DFT results

r2SCAN meta-GGA predicts that a 2D sheet of ZrTe2I2 has a calculated bandgap of 1.29 eV.